First-principles data

Calculations on the (110) surface of TiWRuCu (space group P4mm) (4.4 Å film) with MACE-MPA-0 (machine-learned potential) yield a surface energy γ of 1.73 J/m2.

Calculations on the (100) face of LiAg3 (space group I4/mmm, no. 139) (5.9 Å film) with DFT-LDA yield a surface energy γ of 1.15 J/m2.

Calculations on the (11-20) face of CoNi2Si6 (space group P-3m1, no. 164) (5.7 Å film) with PET-OMat-S (machine-learned potential) yield a surface energy γ of 1.44 J/m2.

With r2SCAN meta-GGA, we obtain for the (100) face of GeSc2SeTe3 (space group Imm2, no. 44) (8.7 Å film) (remark: doubtful: it includes the strain energy of another functional's geometry) a surface energy γ of 0.21 J/m2.

With GGA-PBEsol, we obtain for the (100) face of InAl6 (space group C2/m, no. 12) (14.2 Å film) a surface energy γ of 0.90 J/m2.

Calculations on the (100) face of rutile (titania) (4.6 Å film) with rSCAN (remark: doubtful: it includes the strain energy of another functional's geometry) yield a surface energy γ of 0.92 J/m2. Measurements on TiO2 (rutile, P42/mnm) find a mean surface energy of 2.2 J/m² (calorimetry).

Calculations on the (111) face of Cu3Au-type MnNi3 (6.1 Å film) with GGA-PBEsol yield a surface energy γ of 2.45 J/m2.

Calculations on the (11-20) face of FeNiTe2 (space group P-3m1, no. 164) (7.8 Å film) with GGA-PBEsol (remark: doubtful) yield a surface energy γ of 0.75 J/m2.

With GGA-PBEsol, we obtain for the (001) face of chlorargyrite (silver(I) chloride) (8.4 Å film) a surface energy γ of 0.28 J/m2.

Calculations on the (100) face of Ta5Nb (space group P2/m, no. 10) (11.4 Å film) with r2SCAN meta-GGA (remark: doubtful: it includes the strain energy of another functional's geometry) yield a surface energy γ of 2.88 J/m2.

Calculations on the (010) face of PbSnTe2 (space group C2/m, no. 12) (6.9 Å film) with GGA-PBE yield a surface energy γ of 0.40 J/m2.

Calculations on the (0001) surface of α-quartz SiO2 (space group P3221) (9.2 Å film) with GGA-PBE yield a surface energy γ of 2.22 J/m2. When SiO2 (quartz, P3121) is measured, the mean surface energy is 0.78 J/m² (powder).

Calculations on the (010) surface of AgCuO2 (space group C2/m) (5.7 Å film) with DFT-LDA (remark: doubtful: it includes the strain energy of another functional's geometry) yield a surface energy γ of 1.32 J/m2.

With GGA-PBE, we obtain for the (110) face of CoPtAl2 (space group P4/mmm, no. 123) (6.4 Å film) a surface energy γ of 1.43 J/m2.

Calculations on the (001) face of ordered Hf0.5Ti0.5N (space group Pmmn, no. 59) (18.7 Å film) with GGA-PBE yield a surface energy γ of 2.67 J/m2.

With r2SCAN meta-GGA, we obtain for the (001) face of cobalt aluminide (space group C2/m, no. 12) (11.6 Å film) (remark: doubtful: it includes the strain energy of another functional's geometry) a surface energy γ of 2.01 J/m2.

Calculations on the (10-10) face of PbSi5C6 (space group P31m, no. 157) (4.8 Å film) with GGA-PBE yield a surface energy γ of 2.48 J/m2.

Calculations on the (11-20) face of wurtzite indium(III) nitride (7.1 Å film) with GGA-PBEsol yield a surface energy γ of 1.44 J/m2.

With r²SCAN+D3(BJ)-ATM, we obtain for the (010) face of Al2GeSiO7 (space group Cm, no. 8) (7.8 Å film) a surface energy γ of 1.94 J/m2.

Calculations on the (11-20) face of YScAlN3 (space group P3m1, no. 156) (8.0 Å film) with PET-OMat-S (machine-learned potential) yield a surface energy γ of 1.96 J/m2.

With PBE+D3, we obtain for the (110) face of zinc blende cadmium(II) oxide (3.6 Å film) a surface energy γ of 0.99 J/m2. In experiments on CdO (Fm-3m), the mean surface energy is 0.5 J/m² (rough surface enthalpy from heat of dissolution of powder, heat of solution calorimetry).

Calculations on the (10-10) face of titanium (space group P6/mmm, no. 191) (10.6 Å film) with MEAM (force field) yield a surface energy γ of 2.77 J/m2. Experiment gives Ti (phase not stated) a mean surface energy of 1.69 J/m² (solid-vapor, at the melting point).

Calculations on the (11-20) face of AlB2-type magnesium diboride (6.1 Å film) with SevenNet-0 (machine-learned potential) yield a surface energy γ of 2.18 J/m2.

Calculations on the (11-20) face of Y4CdAs4S (space group R3m, no. 160) (6.8 Å film) with GGA-PBE yield a surface energy γ of 0.63 J/m2.

With PET-OMAD-S (machine-learned potential), we obtain for the (110) face of Li3Cd (space group Fm-3m, no. 225) (9.3 Å film) a surface energy γ of 0.55 J/m2.

Calculations on the (110) face of PtNiGeSi (space group Pmc21, no. 26) (9.1 Å film) with PW91 (remark: doubtful: it includes the strain energy of another functional's geometry) yield a surface energy γ of 1.05 J/m2.

With WC, we obtain for the (10-11) face of hexagonal close-packed yttrium (5.4 Å film) (remark: doubtful: it includes the strain energy of another functional's geometry) a surface energy γ of 1.04 J/m2.

Calculations on the (100) face of ScNi2Si2 (space group I4/mmm, no. 139) (5.7 Å film) with GGA-PBE yield a surface energy γ of 1.89 J/m2.

Calculations on the (110) face of TaRe2 (space group I4/mmm, no. 139) (8.9 Å film) with GGA-PBE (remark: doubtful: it includes the strain energy of another functional's geometry) yield a surface energy γ of 2.79 J/m2.

With MACE-MPA-0 (machine-learned potential), we obtain for the (010) face of polar orthorhombic hafnia (space group Pca21, no. 29) (5.0 Å film) a surface energy γ of 1.44 J/m2.

With LAK, we obtain for the (100) surface of PbSbS2Br (space group C2/m) (20.5 Å film) (remark: doubtful: it includes the strain energy of another functional's geometry) a surface energy γ of 0.18 J/m2.

With GGA-PBE, we obtain for the (110) surface of LiMgAs (space group F-43m) (11.0 Å film) a surface energy γ of 0.65 J/m2.